{"compound": "InAl2BNP3", "space_group": "Cm", "method": "SCAN0", "remark": "doubtful: it includes the strain energy of another functional's geometry", "mixing energy relative to Al3BNP3 and In3BNP3 in the Cm structure [meV atom⁻¹]": -70.24}